Sn2Hg6Se7Te (Pm) / DFT-LDA / volume: 23.5 Å³ per atom
NbMo3 (Cmmm) / DFT (PBE) / volume: 16.3 Å³ per atom